Simulation summary

LiLaO2 (P4/nmm), on the lattice of LiYO2 by DD-PBE0 -> calculated electronic band gap 2.64 eV